gallium antimonide in F-43m, PKA on the Ga sublattice, struck atom bonded to 4 Sb, 8.29 eV transferred, single event, 144 atoms per cell, 0 K, initial momentum ~3° off [110] and 38° off the direction to a bonded atom, Ga lying 4.3 Å downrange at a lateral offset of 0.2 Å by r2SCAN molecular dynamics -> excess potential energy over the defect-free crystal at t = 60.65 fs 3.41 eV, excess potential energy over the defect-free crystal at t = 89.26 fs 4.71 eV, excess potential energy over the defect-free crystal at t = 128.85 fs 6.18 eV, excess potential energy over the defect-free crystal at t = 196.35 fs 7.14 eV, excess potential energy over the defect-free crystal at t = 293.85 fs 6.49 eV, excess potential energy over the defect-free crystal at t = 436.35 fs 5.25 eV
antimony telluride, PKA on the Te sublattice, tetradymite structure, PKA bonded to 6 Sb, 140-atom supercell at 0 K, r2SCAN+rVV10 lattice constants, recoil direction [0.09 0.91 -1 -0.23], 41° off the nearest bond direction, impact parameter 0.9 Å to the Te atom 4.3 Å ahead, single trajectory at a PKA energy of 17.2 eV by r2SCAN molecular dynamics -> excess potential energy over the defect-free crystal at t = 7.4 fs 0.30 eV, excess potential energy over the defect-free crystal at t = 11.87 fs 0.80 eV, excess potential energy over the defect-free crystal at t = 16.41 fs 1.62 eV, excess potential energy over the defect-free crystal at t = 23.5 fs 3.45 eV, excess potential energy over the defect-free crystal at t = 36.8 fs 6.81 eV, excess potential energy over the defect-free crystal at t = 53.2 fs 7.11 eV
hafnium oxide, PKA on the O sublattice, baddeleyite-type monoclinic cell, a < b < c, β = 99°, recoil atom bonded to 4 Hf, 192-atom supercell at 0 K, PKA direction [-0.2 -0.29 -1], 33° off the direction to a bonded neighbour, impact parameter 0.9 Å to the O atom 2.5 Å ahead, single trajectory, PKA energy 42.8 eV by r2SCAN molecular dynamics -> excess potential energy over the defect-free crystal at t = 2.48 fs 2.61 eV, excess potential energy over the defect-free crystal at t = 3.98 fs 7.84 eV, excess potential energy over the defect-free crystal at t = 5.54 fs 15.78 eV, excess potential energy over the defect-free crystal at t = 8.54 fs 17.67 eV, excess potential energy over the defect-free crystal at t = 12.63 fs 14.24 eV, excess potential energy over the defect-free crystal at t = 18.89 fs 19.36 eV
disilicon dinitride oxide, PKA on the N sublattice, sinoite lattice with c < b < a, 3-fold Si-coordinated site, cell size 200 atoms, temperature 0 K, [0.71 -0.33 1] knock-on, 32° off the vector to a bonded neighbour, Si atom 1.4 Å ahead with a lateral offset of 0.9 Å, one simulation with 29.7 eV transferred to the struck atom by RPBE on r2SCAN geometries (remark: not checked against measurements) -> excess potential energy ΔE<sub>pot</sub> over the pristine lattice at the trajectory's highest-energy snapshot 20.48 eV